At the transition-state theory on rev-vdW-DF2//r²SCAN+rVV10 level, the reaction [C4H10O3P]H* + Hf(OtBu)4 → [C4H10O3P]Hf(OtBu)3* + tBuOH (Hf(OtBu)4 = tetrakis(tert-butoxo)hafnium) at a full inhibitor layer of butylphosphonic acid (bound by BuPO3H2 + OH* → PC4H10O3* + H2O; 3.3 per nm²) on amorphous HfO2 surface bearing 6.7 OH groups per nm² (lateral cell area 1.19 nm², under 10 Pa of gas) (remark: not checked against measurements; crowded by its periodic images; one patch of a glass that a learned potential made; with estimated vibrations) shows an Arrhenius activation energy of the reaction from the adsorbed state at 250 °C of 1.59 eV and a log10 of the first-order rate constant for reaction of the adsorbed species, in s⁻¹, at 250 °C of -5.0.
At the HSE06 on r²SCAN geometries level, an O atom (bonded to 4 In; 2.99 Å from the defect) at an O vacancy holding one H (charge -1; as H on metal; the missing O was bonded to 2 In and 1 Ga; nearest metals In at 1.7 Å, In at 1.8 Å, In at 2.1 Å, In at 3.0 Å and In at 3.6 Å) in amorphous phase of In-Ga-Zn-O with 4:1:1 cation stoichiometry (remark: such values missed their lab check; a learned potential made the glass; it may ionize in a larger cell; metals trap two of the electrons, and in HSE06 such forms are almost never as stable as charge +1) shows a ¹⁷O quadrupole coupling C_Q (eQV_zz/h) of 2.19 MHz.
According to r²SCAN, 30° Shockley partials in zinc monoselenide (F-43m, cubic) (Burgers vector 1/6⟨112⟩, line along ⟨110⟩, glide plane (111), core structure: glide set, unreconstructed, dipole array with cores 19 Å apart) (remark: not checked against measurements) has a shortest Zn-Se bond length at the Zn core of 2.36 Å and a longest Zn–Se bond length in the Zn dislocation core of 2.52 Å.
At the PW6B95-D3(BJ)//ωB97X-D3(BJ) level, the product complex of the gas-phase reaction SiCl3(CH2CH2CH3) + Si(OH)(OSiH3)3 → SiCl2(OH)(CH2CH2CH3) + SiCl(OSiH3)3 (singlet; second reactant: a molecular model of a lone silanol; surface modeled: silica) (remark: not checked against measurements) shows a ΔH_298 with respect to the isolated reactants of -37.4 kJ/mol.
At the rev-vdW-DF2 level, the band of the rock of CH3 bonded to Si (the 3rd highest in wavenumber of 4 such; one mode per cell) at the reacting site after the step O-H* + SiMe3Cl → O-SiMe2Cl* + CH4 on SiO2(101) (α-cristobalite, 4.9 single silanols/nm²) (1.6 nm² surface cell) (remark: not checked against measurements; the product may have lower forms) shows an IR band intensity per simulation cell (electric field along the surface normal) of 0.0 km/mol.
At the r²SCAN-D4//ωB97X-D3(BJ) level, the gas-phase dissociative electron attachment e⁻ + GeMe(CF3) → GeMe + CF3⁻ (remark: not checked against measurements) shows a reaction threshold energy from thermochemistry at 0 K of 1.10 eV.
According to r²SCAN+rVV10, Cs adatom on free-standing tetravacancy graphene (missing one C and its 3 nearest neighbours) (remark: not checked against measurements) has a through-sheet diffusion barrier from where the atom lands of 6.59 eV.
According to ωB97M-V//ωB97X-D3(BJ), the gas-phase dissociation InH(OMe)⁺ → InH + OCH3⁺ (rearranged) (remark: not checked against measurements) has an energy change on dissociation at 0 K of 1.97 eV.